First-principles data

* Fe₇Pt₂Pd₅ (P4/mmm): GGA-PBEsol D(E) averaged from about 0.4 eV below to about 0.4 eV above E_F 0.739 states/eV per atom, spin polarization near the Fermi level -52.09 %, highest spin moment of any atom 2.888 μB
* NaCu2VS4 (P-42m): HSE06 hybrid DFT heat of formation -0.9 eV atom⁻¹
* cyclohexasulfur (S): PBEsol+D3 conduction-band effective mass 1.29 mₑ
* La₂OSeF₂ (R3̄m), at 12 gigapascals: r2SCAN meta-GGA atomic volume 17 Å³/atom
* La₄GeTeSe₂ (I4/mmm), with the lattice vectors of La₄SnTeSe₂: GGA-PBEsol computed bandgap energy 0.0 eV
* LiIn3 (Pm-3m): HSE06 hybrid DFT D(E) averaged from about 0.4 eV below to about 0.4 eV above E_F 0.322 states/eV per atom
* Sr₂PtI (P2₁/m): PET-OMat-S (machine-learned potential) softest optical mode frequency at q = 0 (negative if unstable) 45.07 cm^-1
* Mg₂ZrMnN₄ (P2/m): HSE06 hybrid DFT net spin moment 0.4 μ_B/atom
* Sn₆Te₅Se (C2/m): SevenNet-0 (machine-learned potential) shear modulus (VRH average) 20.68 GPa, Hill Young's modulus E_H 52.65 GPa, Poisson's ratio ν_H in the Hill approximation 0.273, isotropic aggregate V_P 3.275 km s⁻¹, polycrystalline transverse sound velocity 1.830 km s⁻¹, elastic Debye temperature θ_D 191.0 K
* RbCoF₃ (P4/mmm): GGA-PBEsol (remark: doubtful: it relaxed to a cell whose proportions differ from the given one's by over 8%) heat of formation -2.1 eV atom⁻¹
* C₇H₄I₂Se (P2₁/m): r2SCAN+D3(BJ) (remark: doubtful) conduction-band effective mass 1.98 mₑ
* Pd3TeSSe4 (P3m1), +0.5% biaxial strain in the (0001) plane: r2SCAN-L D(E) averaged from about 0.2 eV below to about 0.2 eV above E_F 0.436 states/eV per atom